{"compound": "MoSi3C4", "space_group": "P3m1, no. 156", "system": "neutral Si monovacancy (site 1 of 3), 32-atom supercell, elemental reference states", "method": "MACE-MPA-0 (machine-learned potential)", "E_f [eV]": 5.3}
{"compound": "theta-Al2O3(100)", "space_group": "C2/m, no. 12", "system": "slab thickness = 22.9 Å", "method": "WC", "IP [eV]": 6.9}
{"compound": "PdAs2(001)", "space_group": "Pa-3, no. 205", "system": "slab thickness = 12.0 Å", "method": "DFT-r2SCAN", "γ_surf [J m⁻²]": 0.9}
{"compound": "CoCu2Ti", "space_group": "P4mm, no. 99", "method": "MACE-MPA-0 (machine-learned potential)", "V/N [Å³ per atom]": 13}
{"compound": "In3GaP3As", "space_group": "R3m, no. 160", "system": "neutral As monovacancy, 32-atom supercell, elemental reference states", "method": "PET-OMat-S (machine-learned potential)", "E_f [eV]": 1.9}
{"compound": "tetragonal Pt2Si(101)", "system": "slab thickness = 6.6 Å", "method": "MACE-MPA-0 (machine-learned potential)", "remark": "doubtful", "γ_surf [J m⁻²]": 1.3}
{"compound": "VSnS2Se2", "space_group": "Pm, no. 6", "system": "2D sheet, 1L nanosheet", "method": "PBE+D3(BJ)", "remark": "doubtful: differences from other cells or methods may come from unequal k-meshes, smearings or other settings", "magnetization M [μB/atom]": 0.1}
{"compound": "antipolar orthorhombic HfO2(001)", "system": "slab thickness = 10.1 Å", "method": "SevenNet-0 (machine-learned potential)", "γ_surf [J m⁻²]": 1.5}